DFT results

cobalt silicide (CoSi) (space group P2₁3, No. 198), Mn incorporated on the Co sublattice (Mn(Co)) / RPBE (remark: not checked against measurements; it's magnetic in only some functionals) / formation energy relative to that of Mn's most stable site (extreme Co-rich limit, where a native defect costs no energy): 1.09 eV / formation energy relative to that of Mn's most stable site (extreme Si-rich limit, where a native defect costs no energy): 0.00 eV / formation energy relative to that of Mn's most stable site (chemical potentials midway between their two extremes): 0.00 eV
cobalt silicide (CoSi₂) (space group Fm3̄m, No. 225), interstitial Mn atom (Mnᵢ) / DFT-PBEsol (remark: not checked against measurements) / formation energy relative to that of Mn's most stable site (extreme Co-rich limit, where a native defect costs no energy): 0.00 eV / formation energy relative to that of Mn's most stable site (extreme Si-rich limit, where a native defect costs no energy): 0.00 eV / formation energy relative to that of Mn's most stable site (chemical potentials midway between their two extremes): 0.00 eV
Ru-Al compound RuAl (space group Pm3̄m, No. 221), Mn incorporated on the Al sublattice (Mn(Al)) / RPBE (remark: not checked against measurements) / formation energy relative to that of Mn's most stable site (extreme Ru-rich limit, where a native defect costs no energy): 0.00 eV / formation energy relative to that of Mn's most stable site (extreme Al-rich limit, where a native defect costs no energy): 0.75 eV / formation energy relative to that of Mn's most stable site (chemical potentials midway between their two extremes): 0.00 eV
molybdenum silicide (MoSi₂) (space group I4/mmm, No. 139), Mn incorporated on the Mo sublattice (Mn(Mo)) / DFT (r2SCAN) (remark: not checked against measurements; it's magnetic in only some functionals) / formation energy relative to that of Mn's most stable site (extreme Mo-rich limit, where a native defect costs no energy): 3.60 eV / formation energy relative to that of Mn's most stable site (extreme Si-rich limit, where a native defect costs no energy): 0.00 eV / formation energy relative to that of Mn's most stable site (chemical potentials midway between their two extremes): 0.00 eV